pristine Ru(0001), reaction Ru(tmm)(CO)3 → C7H5O3Ru* + H* (by C-H scission; Ru(tmm)(CO)3 = tricarbonyl(trimethylenemethane)ruthenium) at a full inhibitor layer of butanoic acid (bound by nPrCOOH → C4H7O2* + ½ H2; 6.3 per nm²), 1.57 nm² cell; r2SCAN+rVV10 (remark: not checked against measurements; from a constrained structure, not a true saddle; the inhibitors move aside, over an unknown barrier); transition-state energy referenced to the reactants at infinite separation: 6.89 eV; E_a from the adsorbed state: 7.24 eV; ΔE_TS, inhibited minus uninhibited surface, each at its best site: 10.52 eV
hydroxylated m-ZrO2(-111) with 4.5 bridging OH/nm², reaction [C4H8O]H* + MoCl5 → [C4H8O]MoCl4* + HCl at a full inhibitor layer of butanal (bound by butanal + H* → C4H9O*; 3.0 per nm²), less one molecule per cell,, 1.33 nm² cell; HSE06-D3(BJ)//r2SCAN+rVV10 (remark: not checked against measurements; other bonds change too); transition-state energy referenced to the reactants at infinite separation: -1.28 eV; E_a from the adsorbed state: 0.57 eV; ΔE_rxn (separated reactants → separated products): -2.29 eV
pristine W(110), reaction [C3H4F3S]* + Hf(NMe2)4 → NMe2* + [C3H4F3S]Hf(NMe2)3 (Hf(NMe2)4 = tetrakis(dimethylamido)hafnium) at a full inhibitor layer of CF3C2H4SH (bound by CF3C2H4SH → C3H4SF3* + ½ H2; 6.1 per nm²), 1.48 nm² cell; rev-vdW-DF2//r2SCAN+rVV10 (remark: not checked against measurements; an inhibitor lifts off the surface, over an unknown barrier; from a constrained structure, not a true saddle); transition-state energy referenced to the reactants at infinite separation: 9.63 eV; E_a from the adsorbed state: 10.14 eV
a-HfO2 with an OH site density of 6.7 sites/nm², reaction O-H* + HfCpCl3 → O-Hf(C5H5)Cl2* + HCl (HfCpCl3 = trichloro(cyclopentadienyl)hafnium) at a full inhibitor layer of aniline (bound by aniline + OH* → C6H6N* + H2O; 4.2 per nm²), 1.19 nm² cell; r2SCAN+rVV10 (remark: not checked against measurements; a higher saddle may lie on the way; from a constrained structure, not a true saddle; one patch of a glass that a learned potential made; the products lie above the transition state); transition-state energy referenced to the reactants at infinite separation: 1.91 eV; ΔE_TS, inhibited minus uninhibited surface, each at its best site: 3.12 eV
bare Cu(111), reaction [C6H6N]* + Ru(EtCp)2 → EtCp* + [C6H6N]Ru(EtCp) (Ru(EtCp)2 = bis(ethylcyclopentadienyl)ruthenium) at a full inhibitor layer of aniline (bound by aniline → C6H6N* + ½ H2; 5.4 per nm²), less one molecule per cell,, 1.48 nm² cell; rev-vdW-DF2//r2SCAN+rVV10 (remark: not checked against measurements; a higher saddle may lie on the way; a surface atom is drawn up, over an unknown barrier; an inhibitor lifts off the surface, over an unknown barrier; from a constrained structure, not a true saddle; the products lie above the transition state); transition-state energy referenced to the reactants at infinite separation: 3.15 eV
bare TiN(100), reaction [C5H7O2]* + Mo(cht)(CO)3 → [C5H7O2]Mo(cht)(CO)2* + CO (Mo(cht)(CO)3 = tricarbonyl(cycloheptatriene)molybdenum) at a full inhibitor layer of acetylacetone (enol) (bound by Hacac → C5H7O2* + ½ H2; 3.4 per nm²), 1.78 nm² cell; r2SCAN+rVV10 (remark: not checked against measurements; from a constrained structure, not a true saddle); transition-state energy referenced to the reactants at infinite separation: 4.60 eV
a-Al2O3 with an OH site density of 7.2 sites/nm², reaction [C6H5N]H* + MoO2(acac)2 → [C6H5N]MoO2(acac)* + Hacac (MoO2(acac)2 = bis(acetylacetonato)dioxomolybdenum) at a full inhibitor layer of aniline (bound by aniline + OH* → C6H6N* + H2O; 4.5 per nm²), less one molecule per cell,, 1.11 nm² cell; rev-vdW-DF2//r2SCAN+rVV10 (remark: not checked against measurements; one patch of a glass that a learned potential made; the slab has a lower form); transition-state energy referenced to the reactants at infinite separation: 0.98 eV; reaction energy from the separated reactants to the adsorbed products: -0.34 eV; ΔE_rxn (separated reactants → separated products): 0.13 eV
a-SiO2 with an OH site density of 4.1 sites/nm², reaction Mo(MeCp)(CO)2(NO) → Mo(MeCp)(CO)(NO)* + CO (Mo(MeCp)(CO)2(NO) = dicarbonyl(methylcyclopentadienyl)(nitrosyl)molybdenum) at a full inhibitor layer of (dimethylamino)trimethylsilane (bound by SiMe3(NMe2) + H* → SiC3H9* + C2H7N; 2.8 per nm²), less one molecule per cell,, 1.45 nm² cell; optB88-vdW//r2SCAN+rVV10 (remark: not checked against measurements; an unconfirmed saddle; one patch of a glass that a learned potential made; the slab has a lower form); transition-state energy referenced to the reactants at infinite separation: 0.79 eV; E_a from the adsorbed state: 1.75 eV; ΔE_TS, inhibited minus uninhibited surface, each at its best site: 0.11 eV